First-principles data

Task: estimate the r²SCAN+rVV10 shifted to the HSE06 gap result for GaSeS (space group P1, No. 1).
Answer: calculated E_onset − Eg 0.11 eV, photon energy hν at the 10 per micron onset of direct absorption 3.20 eV, direct contribution to the absorption coefficient at 589 nm 1.5 per μm and ideal solar cell efficiency for a 0.5 μm thick absorber with direct absorption only 21.2 %

Task: estimate the r2SCAN result for Rh3Ga5 (space group P-1, No. 2).
Answer: elastic stiffness constant C44 67.0 GPa, elastic stiffness constant C55 63.8 GPa, elastic stiffness constant C66 50.7 GPa, elastic stiffness constant C14 -8.9 GPa, elastic stiffness constant C15 -0.2 GPa and elastic stiffness constant C16 -2.0 GPa

Q: What does HSE06 give for NaNd(SO4)2·H2O (space group P3121) (remark: 4f levels left out)?
A: The calculated Eg^dir is 7.79 eV.

Task: estimate the r²SCAN+rVV10 result for LaEuI4 (space group C2/c).
Answer: largest on-site spin moment (sphere-integrated) 6.95 μ_B

Q: What does r2SCAN give for YNi4Ag (space group F-43m, No. 216)?
A: The ħω_p is 3.05 eV, the rms electron group velocity at EF is 2.45 ×10⁵ m/s, the resistivity–mean free path product (ρλ) is 17.0 ×10⁻¹⁶ Ω m² and the degree of spin polarization of the current is 12 %.

Task: estimate the r2SCAN result for La3Au4Zn2 (space group Amm2, No. 38).
Answer: DOS at the Fermi level 0.64 per eV per atom

Task: estimate the r²SCAN+rVV10 shifted to the HSE06 gap result for KGdSiSe4 (space group P2_1, No. 4).
Answer: n(589 nm) nearly ⊥ ab 2.35, refractive index at 589 nm for light polarized along b 2.44 and n (λ = 589 nm, E at 3° to a) 2.49

Q: What does r²SCAN+U give for VO2 (space group C2/c, No. 15)?
A: The valence band effective density of states Nv at 300 K is 1.3e+20 per cm³, the energy offset ΔE to the next same-spin valence band is 0.00 eV and the E_VBM − E_VBM(opposite spin) is 1.65 eV.

Task: estimate the r2SCAN result for TiCrC (space group P-62m, No. 189).
Answer: elastic stiffness constant C11 508 GPa, elastic stiffness constant C12 146 GPa, elastic stiffness constant C13 120 GPa, elastic stiffness constant C33 502 GPa and elastic stiffness constant C44 196 GPa

Task: estimate the r2SCAN result for Hf6PdGa2 (space group P-62m, No. 189).
Answer: position of the reflectivity dip 600 nm and reflectance at the dip minimum 50 %

Q: What does r²SCAN+rVV10 shifted to the HSE06 gap give for KSbS3 (space group P2_1, No. 4)?
A: The refractive index at 589 nm for light polarized along b is 2.43, the refractive index (589 nm, 20° from c) is 2.57 and the n (λ = 589 nm, E at 22° to a) is 2.86.

Task: estimate the r2SCAN result for BaPtIn6 (space group P4/mmm).
Answer: bulk elastic modulus 58 GPa